First-principles data

formula; symmetry; case; functional; remark; result
In4GaP2As3; C2; (100) surface, 4.7 Å film; DFT-PBEsol; -; surface energy γ 0.90 J/m^2
Bi12SnO20; No. 197; -; DFT-PBEsol; -; heat of formation -1.28 eV per atom
Mg3IrCu; Cmcm; (001) surface, 8.9 Å film; DFT-PBEsol; -; D(E) averaged from about 0.2 eV below to about 0.2 eV above EF 0.448 states/eV per atom
Ta4NbV2; No. 11; -; WC; doubtful: it includes the strain energy of another functional's geometry; heat of formation 0.03 eV per atom
(001) ScGe2 surface; No. 63; 3.8 Å slab; DFT-HSE06; -; D(E) averaged from about 0.2 eV below to about 0.2 eV above EF 0.123 states/eV per atom
AuNiBi2; P-3m1; (10-10) surface, 15.0 Å film; SevenNet-l3i5 (machine-learned potential); -; surface energy γ 0.38 J/m^2
Y3ScO; Pm-3m; neutral Sc interstitial, 35-atom cell; DFT-HSE06; -; D(E) averaged from about 0.4 eV below to about 0.4 eV above EF 0.842 states/eV per atom
(110) Mo8Cr surface; No. 139; 13.1 Å slab; DFT-PBEsol; -; D(E) averaged from about 0.2 eV below to about 0.2 eV above EF 0.781 states/eV per atom
PtTe; No. 166; W_Pt, 1 out of 14; DFT-r2SCAN; doubtful: it includes the strain energy of another functional's geometry; substitution energy E_sub 1.87 eV
CaV2O5; No. 59; Ir_V, 1 out of 8; DD-RSH-CAM; -; total spin magnetic moment of the cell 0.000 μ_B
Ba2LuBiO6; C2/m; Ge substituting for Bi, 1 in 4; r2SCAN+D3(BJ); doubtful: it includes the strain energy of another functional's geometry; substitution energy E_sub -0.44 eV
Ag5SF4; I4/m; -; DFT-HSE06; doubtful: it includes the strain energy of another functional's geometry; heat of formation -0.83 eV per atom
Y3PtGa3Sn2; P31m; neutral Sn vacancy, 27-atom cell, from the pure elements; DFT-r2SCAN; -; E_f 1.20 eV
(100) TaPt2Ni surface; No. 59; 11.0 Å slab; r2SCAN+rVV10; -; D(E) averaged from about 0.2 eV below to about 0.2 eV above EF 0.477 states/eV per atom
Ga2GeO5; No. 58; W_Ge, 1 out of 4; DFT-HSE06; -; "theoretical maximum bandgap in the neighbourhood of the Fermi energy 3.219 eV; theoretical HOMO-LUMO gap 0.907 eV; total spin magnetic moment of the cell 2 μ_B"
IrCo; R-3m; (10-11) surface, 6.8 Å film; DFT-PBEsol; -; magnetization M 0.85 Bohr magnetons per atom
(001) Pd6Al5 surface; No. 71; 6.4 Å slab; PET-OMat-S (machine-learned potential); -; surface energy γ 1.17 J/m^2
TiPt3Si6; No. 156; -; DFT-PBEsol; -; B0 159 GPa
CaBi2S4; -; neutral Bi vacancy in a sheet, 28-atom cell; HISS; -; "theoretical maximum bandgap in the neighbourhood of the Fermi energy 1.769 eV; theoretical HOMO-LUMO gap 1.769 eV; total spin magnetic moment of the cell 1 μ_B; largest local magnetic moment (spin contribution) 0.328 μ_B"
(010) Ga2PAs surface; No. 11; 5.9 Å slab; MS-B86bl; -; ionization potential 4.86 eV
orthorhombic MgGeN2; Pna21; As substituting for Mg, 12.5% As; DFT-r2SCAN; -; "lattice constant a 5.522 angstrom; unit-cell edge length b 6.704 angstrom; lattice constant c 5.186 angstrom; mean dopant–neighbour distance over the 4 closest atoms 2.313 angstrom; change in average atomic volume 2.240 %"
Fr2ScAgCl6; No. 225; -; HISS+SOC; -; theoretical smallest valence-to-conduction band gap at the same k-point 5.881 eV
Sb2SSeTe; No. 6; -; PET-OMat-S+D3(BJ) (machine-learned potential); -; heat of formation -0.26 eV per atom
Li2Ba2ZrS5; C2/m; (010) surface, 8.0 Å film; DFT-r2SCAN; -; theoretical smallest valence-to-conduction band gap at the same k-point 2.375 eV